First-principles data

r2SCAN+rVV10 shifted to the HSE06 gap gives CsAgBeCl4 in #11 a refractive index at 589 nm (along b) of 1.76, a refractive index at 589 nm (at 17° from c) of 1.77 and a refractive index at 589 nm (at 33° from a) of 1.79.